Calculated properties

1. Ge(111)-H surface, reaction GeH3SiH3(g) + H* → SiH3* + GeH4(g) (exchange with a surface group; the two bonds swap partners) at a surface Ge atom, 1.25 nm² cell: ωB97M-V//r2SCAN+rVV10 (remark: not checked against measurements) adsorption energy prior to reaction, negative for binding -0.28 eV, reaction energy from separated reactants to separated products -0.29 eV, reaction energy ΔE, separated reactants → adsorbed products (before desorption) -0.49 eV, desorption energy of the gaseous product 0.20 eV
2. a-SiO₂ with 4.1 surface OH sites per nm², etch step (*O)SiF3 + H(g) → *OH + SiF3(g) (H• breaking the last Si-O back bond, from the O side; once the site has reacted with 2 HF), at a site with one Si that starts bonded to F at 1.56, F at 1.57, F at 1.57 and O at 1.60 Å, whose 1.60 Å bond breaks, 1.45 nm² cell: HSE06-D3(BJ)//r2SCAN+rVV10 (remark: not checked against measurements; one patch of a glass that a learned potential made; one site of one small amorphous model; the surface is metastable, as it has a lower form) pre-reaction adsorption energy (negative = favorable) -0.04 eV, reaction energy from separated reactants to separated products 0.80 eV